According to HSE06, a (100) film of MgSnP (about 9 Å thick (on the ordered crystal's own axes)) (remark: doubtful: this k-mesh is coarse for a metal) has a workfunction of 3.44 eV.
According to MS1, a Cl substitutional on P in tantalum phosphide (TaP) (No. 109) (1 of 18 replaced) (remark: doubtful: it includes the strain energy of another functional's geometry) has a substitutional energy of 2.57 eV.
At the r2SCAN level, intermetallic AgCu5 (No. 38) shows an enthalpy of formation of 0.09 eV per atom.
According to HSE06+D3, a 2D sheet of AgInP2Se6 (No. 163) (2L) has an average nearest-neighbour interatomic distance of 2.307 angstrom, an out-of-plane distance between the outermost atoms of 10.38 angstrom and an average interlayer spacing of 6.834 angstrom.
At the HISS level, a (010)-oriented surface of GeMg2N4Si (No. 31) (film 11.4 angstroms in thickness) shows an ionization potential of 5.56 eV.
At the PBEsol level, a (110)-oriented surface of lead zirconium oxide (PbZrO3) (No. 14) (film 8.7 angstroms in thickness) shows a surface energy γ of 0.81 J m-2.
At the r2SCAN level, a (010)-oriented surface of intermetallic Pd3Ag4 (No. 71) (film 4.0 angstroms in thickness) shows an average nearest-neighbour interatomic distance of 2.773 angstrom, an extent of the slab's atomic coordinates along the surface normal of 2.634 angstrom and a shortest nearest-neighbor distance of 2.772 angstrom.
At the r2SCAN-L level, a neutral Ge-on-Zr antisite (4-fold site) in GeO8Zr3 (No. 121) (24-atom supercell, elemental reference states) (remark: doubtful: it includes the strain energy of another functional's geometry) shows an E_f of 6.14 eV.
According to HSE06, a (110)-oriented surface of intermetallic Ba4Mg5Y (No. 123) (film 8.7 angstroms in thickness) has a workfunction of 2.65 eV.
According to GAM, the (11-20) surface of CoPdSi4 (R-3m) (5.8 Å film) (remark: doubtful: it includes the strain energy of another functional's geometry) has a surface energy γ of 1.49 J m-2.
At the PET-MAD-S 1.6 (machine-learned potential) level, HfMo2Ga2 (P4/mbm) shows a C44 of 120.2 GPa, a VRH Poisson's ratio of 0.232, an isotropic aggregate VP of 5.427 km s⁻¹, a transverse elastic wave velocity in the polycrystal of 3.205 km s⁻¹ and a Debye characteristic temperature from elastic data of 417.7 K.
According to PBEsol, an I substitutional on Te in As3TeY4 (No. 47) (1 of 4 replaced) has a DOS within ~0.4 eV of EF of 0.265 states/eV per atom.